Simulation summary

compound & symmetry & case & functional & remark & result \\
\hline
ordered Mg$_{0.25}$Zn$_{0.75}$Se & P$\bar{4}$3m & Rh dopant on a Mg site (RhMg), ordered phase of the alloy & r2SCAN with HSE06 band edges & - & lowest thermodynamically stable charge state -1 e \\
amorphous In-Zn oxide (In:Zn = 2:1) & - & Zn atom (bonded to 4 O at 1.94 to 2.18 Å), defect-free, quenched sample 6 & HSE06 on r2SCAN geometries & such values missed their lab check; a learned potential made the glass & ⁶⁷Zn NQCC (C_Q) 27.9 MHz \\
Ga7AlAs8 & F-43m & Ba on Al's site, an ordered alloy, with the pure elements as reservoirs & r2SCAN with HSE06 band edges + a polaron self-interaction correction & not converged with the cell's size; not checked against measurements & formation energy (E$_{F}$ = E$_{g}$/2) 2.05 eV; favored charge state for the Fermi level at the gap center 0.00 e \\
MoP & P$\bar{6}$m2 & freestanding (0001) thin film (t = 3.02 nm), thickness 19 atomic layers, two Mo-terminated surfaces, plus an ordered top-side F adlayer, areal density 5.5 at./nm² & r2SCAN & this method missed its lab check on elements' work functions & WF (avg. of top and bottom faces) 4.44 eV \\
individual Ni adatom at the Pd(111) B-step with triangular microfacets & - & - & transition-state theory on RPBE with PBEsol's prefactor & the same calculation in r2SCAN+rVV10 missed its lab check on barriers; the slab's magnetism may be an artefact & terrace site-to-site jump frequency per path at 25 °C 1e+10 s⁻¹; terrace site-to-site jump frequency per path at 100 °C 3.1e+10 s⁻¹; terrace site-to-site jump frequency per path at 250 °C 1.1e+11 s⁻¹ \\
clean Si(100)-p(2×2) buckled-dimer surface after addition of 1.7 Br atoms per nm² & - & recoil ejection of Br from the surface, PKA: outermost Br with 1 Br–Si bond to the surface, direction: outward normal, cell: 1.18 nm², temperature: 0 K & RPBE on r2SCAN geometries & the same calculation in r2SCAN missed its lab check on differences between elements' cohesive energies & rigid dissociation energy for loss of neutral Br (no atoms relaxed) 3.29 eV \\
polar orthorhombic (Pca21) Hf0.5Zr0.5O2 with Y on 6.25% of the cation sites and H on 3.12% of the anion sites & - & stress-free, one quasi-random Hf15Zr15Y2O62H2 cell, uniform polarization reversal with the polar and spacer layers swapping roles & r2SCAN & not checked against measurements & end-point energy difference of the switching path (final minus initial) at fixed dopant arrangement 24.2 meV per formula unit; spontaneous polarisation along c, taken as half the switched charge 48.8 μC/cm² \\
YAG (Y$_{3}$Al$_{5}$O$_{12}$) & - & Ca dopant on an Y site (CaY), μ$_{i}$ = μ$_{i}$(pure element) for every species & rev-vdW-DF2 with HSE06 band edges & not checked against measurements & formation energy (E$_{F}$ = E$_{g}$/2) 2.25 eV; favored charge state for the Fermi level at the gap center -1 e \\
CHCHCHCHCCC on Mo(110) with 10.7 preadsorbed O atoms per nm² & - & cell cross-section 1.12 nm^2 & rev-vdW-DF2 & this method missed its lab check on clean surfaces; the layer rearranges into a higher form than its reference, and a lower one may exist; the layer has a lower arrangement that the search missed & formation energy with CH$_{4}$(g) and H$_{2}$(g) as reference states 8.71 eV; adsorption energy difference from the bare surface (positive if weaker) 3.07 eV \\
amorphous In-Ga-O with In:Ga = 2:1 & - & O atom (neighbours In at 2.09 Å (which has 6 O), In at 2.17 Å (6 O), In at 2.22 Å (6 O)), defect-free, melt-quenched sample 8, broadened by 1 eV, energy scale aligned to the experimental peak of ZnO & LAK with a full core hole on r2SCAN geometries & not checked against measurements; a learned potential made the glass & O K-edge XANES peak height (absolute cross section, peak 1 of 3) 0.94 Mb; O K-edge XAS intensity at the top of peak 2 of 3 (as a cross section) 0.72 Mb; O K-edge absorption cross section at the 3rd of 3 peaks 0.39 Mb \\
bare TiN(100) & - & surface Ti atom (bonded to 5 N, and to I of the adsorbate; level with the adsorbate-free surface's top heavy atom) beside reacted HI (split into I (on Ti) and H (on Ti)), coverage 0.86 per nm² & r2SCAN ΔSCF on r2SCAN+rVV10 geometries & its lab check passed, but had no case like this; its calibration, in a metal, may not carry over; other products may be lower & Ti 2p3/2 core-level binding energy relative to E$_{F}$ (calibrated against one experimental peak) 455.08 eV \\
baddeleyite-type HfO$_{2}$ & - & Ba dopant on a Hf site complexed with a S dopant on an O site (BaHf–SO), charge -1, spin 1/2, on the O site with 3 Hf at a mean 2.08 Å, about C1 symmetry, nucleus: O with 4 Hf at 2.14 to 2.29 Å, 2.89 Å from the atom with the most spin & r2SCAN on HSE06 geometries & this charge is never the stable one & ¹⁷O NQCC -1.08 MHz; spin density integrated over the atom's Voronoi cell 0.013 electrons \\
amorphous form of Ga$_{2}$O$_{3}$ & - & Ga atom (bonded to 4 O; 3.31 Å from the defect) at an O vacancy holding one H (charge +1; as H on metal; the missing O was bonded to 3 Ga; nearest metals Ga at 1.7 Å, Ga at 2.1 Å, Ga at 2.3 Å, Ga at 3.3 Å and Ga at 3.3 Å) & r2SCAN & not checked against measurements; a learned potential made the glass; without the cell's charged background, about 0.2 eV higher per unit of positive charge; with the core hole its sign may differ & Ga 1s binding energy shift in the initial-state approximation, relative to the Ga mean in the pristine film -0.03 eV; initial-state gallium 1s core-electron binding energy minus that of the same atom without the defect 0.21 eV \\
the reaction Ru(cymene)(chd)* → Ru(cyclo[CH2CHCHCHCHCH])(cymene)* + H* on Ru(10-15) precovered with 5.9 NH per nm² & - & 1.69 nm² cell, chd: 1,3-cyclohexadiene, cymene: p-cymene & harmonic transition-state theory on r2SCAN+rVV10//rev-vdW-DF2 & the same calculation in rev-vdW-DF2 missed its lab check on clean surfaces' barriers; the layer rearranges into a higher form than its reference, and a lower one may exist; an adsorbate's ring lies on the surface, and has nearly left its metal; an adsorbed state may be short-lived; the search may have missed a lower arrangement of the layer; may be too fast, as any rise to the separated fragments isn't counted & base-10 logarithm of the forward reaction rate constant in s⁻¹ at 200 °C 10.5; base-10 logarithm of the forward reaction rate constant in s⁻¹ at 300 °C 11.0; base-10 logarithm of the forward reaction rate constant in s⁻¹ at 400 °C 11.3 \\
nitrogen substituting for oxygen near the interface of amorphous HfO$_{2}$ on amorphous In$_{2}$O$_{3}$ & - & 0.6 Å into the a-In$_{2}$O$_{3}$ from interface 1 & r2SCAN & one site in one model; a metastable level in HSE06; the glass itself may hold the carrier; includes a wider rearrangement of the stack; the same calculation in HSE06 missed its lab check & Fermi level above the amorphous In$_{2}$O$_{3}$ VBM at which charge states +1 and 0 have equal formation energy 1.06 eV \\
hydrogenated amorphous silicon (a-Si:H) containing 10% hydrogen (H$_{12}$Si$_{108}$ supercell) & - & reaction Si-H + NH3 → Si-NH2 + H2 of one molecule with one Si-H bond, cleaving one typical 1.5 Å bond, attacked Si center with r_Si–H = 1.50 Å and r_Si–Si = 2.33/2.35/2.48 Å, leaving H coordinated by 1 Si & r2SCAN on r2SCAN+rVV10 geometries & barely checked against measurements; a learned potential made the glass; some cells of the glass have a lower form; probably about 0.2 eV too low, to judge by coupled cluster on molecules; the highest of 2 saddles & relative TS energy ΔE$_{TS}$ (w.r.t. the gas-phase reactant and guest-free glass) 1.38 eV \\
hydroxylated α-Al$_{2}$O$_{3}$(0001) with a bridging OH density of 15.3 nm⁻² & - & gain peak (mostly the bend of CH bonded to two C and Ru) in the infrared difference spectrum (after less before, reacting groups only, field normal to the surface, 20 cm-1 line width) of the step O-H* + Ru(EtCp)2 → O-Ru(EtCp)* + EtCpH, supercell cross-section 1.4 nm² & r2SCAN+rVV10 & such values missed their lab check in r2SCAN+rVV10; the product may have lower forms & band position (harmonic approximation) 1234 cm-1 \\
amorphous In-Ga-O with In:Ga = 3:1 & - & O atom (bonded to 3 In; to 2 In and 1 Ga without the defect; 3.06 Å from the defect) at interstitial H (charge +1; as a hydroxyl; nearest metals In at 2.4 Å, In at 2.6 Å, Ga at 2.8 Å, In at 2.8 Å and In at 3.0 Å) & LAK on r2SCAN geometries & such values missed their lab check; a learned potential made the glass; includes a lasting rearrangement of the glass & ¹⁷O quadrupolar coupling constant C_Q 4.43 MHz \\
TiBr4 adsorbed on Al-terminated γ-TiAl(110) precovered with 6.6 C2H5 per nm² & - & cell cross-section 1.37 nm^2 & rev-vdW-DF2 & this method missed its lab check on clean surfaces; the surface itself rearranges; the program warned about an electronic state; may include a further rebuilding of the surface & E$_{ad}$ (negative = bound) -0.59 eV \\
α-cristobalite SiO$_{2}$(101) with 4.9 Q³ silanols/nm² & - & Al atom (bonded to 3 O, and to O of the surface) of intact adsorbed Al(OEt)3, adsorbate coverage of 0.61 per nm² & PBEsol ΔSCF on r2SCAN+rVV10 geometries & its lab check passed, but had no case like this; its calibration, in a metal, may not carry over & Al 2p3/2 binding energy (referenced to the vacuum level of the adsorbate-free surface, calibrated to one measured line) 79.45 eV \\
Rh & Fm$\bar{3}$m & cleavage fracture on a (111) plane decorated with Au_Rh substitutional defects, 4.0 Au atoms/nm² (1 per 4 primitive surface cells), charge-neutral supercell, cleaved between atomic layers 2.19 Å apart & r2SCAN & not checked against measurements; r2SCAN probably overstates the clean faces' magnetism & change in unrelaxed cleavage energy per Au atom with respect to the pristine crystal -1.00 eV; σ$_{max}$ of the rigid traction–separation curve 30.1 GPa; relative change in peak traction with respect to the pure crystal -12.9 % \\
Ir(111) with a quarter monolayer of O adsorbed at fcc hollows in a (2×2) pattern & - & surface Ir atom (bonded to H and 9 Ir, and to Al of the adsorbate; 1.2 Å below the adsorbate-free surface's top heavy atom; one of 2 alike) beside reacted AlH3(NMe3) (split into C3H11AlN (on Ir and O) and H (on Ir)), adsorbate coverage of 0.98 per nm² & RPBE ΔSCF on r2SCAN+rVV10 geometries & its lab check passed, but had no case like this; other products may be lower & Ir 4f7/2 core-level binding energy relative to E$_{F}$ (calibrated against one experimental peak) 60.76 eV; Ir 4f7/2 core-level shift with respect to the substrate line -0.05 eV \\
clean Au(111) & - & ordered monolayer of the carboxylic acid C12H24O3 (R-COOH → RCOO* + ½ H2, R = 11-hydroxyundecyl), 1-molecule cell, 4.58 molecules/nm² & optB88-vdW on rev-vdW-DF2 geometries & not checked against measurements; without the herringbone reconstruction & monolayer formation energy per molecule from the uncoated substrate and the vapor (negative values favorable) -1.16 eV \\
aqueous [Ba(NO3)(OH)(H2O)7] & - & roughly tricapped trigonal prismatic, singlet, ligand bound by 1 O; ligand, in any protonation state: nitrate & B3LYP-D4/C-PCM with no outer waters & - & distance from the most positive H to its bonded O atom 0.970 Å; zero-point vibrational energy (ZPVE) 510.6 kJ/mol; co-ordination number of the barium centre 9 \\